| Compound | Symmetry | Functional | Bulk modulus K [GPa] |
|---|---|---|---|
| La3V2O7 | C2/m | r2SCAN | 156 |
| intermetallic MgPd₂Ga | #123 | r2SCAN | 124 |
| UReB₄ (uranium rhenium boride) | #187 | r2SCAN | 230 |
| Ti5B2C3 | Cmmm | r2SCAN | 230 |
| intermetallic Ni₂Cu₃Al₃ | #166 | r2SCAN | 162 |
| ScTlGeS₄ | #4 | r2SCAN | 28 |
| intermetallic Ti₃In₂Sn | #123 | r2SCAN | 92 |
| BaCu9Al2 | I41/amd | r2SCAN | 95 |
| Ca2GaSbO6 | P21/c | r2SCAN+rVV10 | 179 |
| Li₆Be₂O₅ (lithium beryllium oxide) | #5 | r2SCAN | 94 |
| FeGa₃O₆ (iron gallium oxide) | #206 | r2SCAN+U | 208 |
| ScH₂Br | #29 | r2SCAN | 25 |